DFT results

HSE06 run on Zr2CoPdSi2 in C2/m, No. 12 finished: Debye temperature from elastic constants = 520.8 K
optPBE-vdW run on ZnAlPSe in R3m, No. 160 finished: Debye temperature from elastic constants = 367.8 K
r²SCAN run on Ti5Ga in Cmmm, No. 65, lattice fixed to that of Ti5Sn finished: Debye temperature from elastic constants = 306.5 K
PBEsol run on Zn5Sc3 in Cmmm, No. 65 finished: Debye temperature from elastic constants = 351.5 K
r²SCAN run on CuCoSnSe4 in Imma, No. 74, lattice fixed to that of CuCoSnS4 finished: Debye temperature from elastic constants = 303.7 K
SOGGA11 run on Fe2CrMn in Fm-3m, No. 225 finished: Debye temperature from elastic constants = 461.3 K
r²SCAN run on MgNb2S4 in Imm2, No. 44, under 4 GPa pressure finished: Debye temperature from elastic constants = 315.5 K
PBEsol run on Ta2Pb in I4/mmm finished: Debye temperature from elastic constants = 273.5 K
PBEsol run on KInCl3 in R3, No. 146 finished: Debye temperature from elastic constants = 156.9 K
PBEsol run on CdZn5S5Se in P3m1, No. 156 finished: Debye temperature from elastic constants = 305.0 K
r²SCAN run on MgBeSi2P4 in I-4, No. 82 finished: Debye temperature from elastic constants = 584.6 K
PBEsol run on YTiNi in Pnma, on the lattice of ScTiNi finished: Debye temperature from elastic constants = 298.1 K
r²SCAN run on rocksaline MgWN2 finished: Debye temperature from elastic constants = 708.8 K
PBEsol run on Re5In in Cmmm, No. 65 finished: Debye temperature from elastic constants = 288.1 K
PBEsol run on Sc2InO in R-3m, No. 166 finished: Debye temperature from elastic constants = 463.1 K
r²SCAN run on Ti2WAl in P4/mmm, No. 123 finished: Debye temperature from elastic constants = 415.3 K
HSE06 run on Y2Ni3 in Cmce, No. 64 finished: Debye temperature from elastic constants = 258.1 K
PBEsol run on Mg3Y2LuN3O3 in C2/m, No. 12, lattice fixed to that of Mg3LuSc2N3O3 finished: Debye temperature from elastic constants = 726.9 K
PBEsol run on La3Sn4Ge2 in C2/m, No. 12 finished: Debye temperature from elastic constants = 225.3 K
PBEsol run on Co2PtAl4 in Imm2 finished: Debye temperature from elastic constants = 403.8 K
r²SCAN run on wurtzite CdTe in P63mc finished: Debye temperature from elastic constants = 158.8 K [observed: CdTe (F-43m): Debye temperature = 158 K]
PBEsol run on HfSeI2 in R3m, No. 160 (remark: doubtful: it relaxed to a cell whose proportions differ from the given one's by over 8%) finished: Debye temperature from elastic constants = 127.0 K
HSE06 run on Cd3P2O8 in P-1 finished: Debye temperature from elastic constants = 284.7 K
PET-OMat-S (machine-learned potential) run on VCu3 in Pmmn, No. 59 finished: Debye temperature from elastic constants = 362.2 K